First-principles data

With HSE06, we obtain for an Al8Mo2Nb(100) slab (space group C2/m) (13.6 Å thick) (remark: doubtful: it includes the strain energy of another functional's geometry) a surface energy of 2.19 J/m2.
Calculations on In substituting for Sn in a sheet of SnSeTe (1 in 8) with SevenNet-l3i5 (machine-learned potential) (remark: doubtful: it includes the strain energy of another functional's geometry) yield a substitution energy of -0.27 eV.
With LDA, we obtain for Sn6CuLa2 (space group Amm2) (remark: doubtful: it includes the strain energy of another functional's geometry) a formation energy of -0.53 eV/atom.
Calculations on Cu incorporated on the Mn sublattice in a sheet of HMnCl3 (1/6 substitution) with PBEsol (remark: not the ground state) yield a work function of 5.87 eV.
Calculations on an IrTi3(010) slab (space group Immm) (6.6 Å thick) with r2SCAN yield a surface energy of 2.27 J/m2.
With r2SCAN, we obtain for the neutral Co vacancy in Co3Ru3Mo2 (space group P-6m2) (supercell size: 24 atoms, reference: pure elements) (remark: doubtful: the cells may be in different spin or electronic states, so their differences needn't come from the stated change) a formation energy of 2.07 eV.
Calculations on Sb incorporated on the Bi sublattice in bismuth orthotantalate (space group Pnc2) (1/4 substitution) with PBEsol yield a substitution energy of 0.26 eV.
With r2SCAN, we obtain for NbZrSi (space group Pnma) a density of states within about 0.4 eV of the Fermi level of 0.546 states/eV per atom.
With r2SCAN, we obtain for the neutral W vacancy (site 2 of 8) in W8NbTa3 (space group P3m1) (supercell size: 36 atoms) a density of states within about 0.4 eV of the Fermi level of 0.587 states/eV per atom.
With r2SCAN, we obtain for PdSn6Bi2 (space group P31m) a density of states within about 0.4 eV of the Fermi level of 0.425 states/eV per atom.
With r2SCAN, we obtain for the (110) surface of HfAlC2 (space group P4/mmm) (9.0 Å film) a surface energy of 1.33 J/m2.
Calculations on Te incorporated on the Ta sublattice in trirutile nickel tantalate (1/8 substitution) with r2SCAN yield a lattice constant a of 4.725 Å, a lattice constant c of 9.151 Å, a mean distance from the doped site to its 6 nearest neighbours of 2.037 Å and a change in volume per atom of 0.607 %.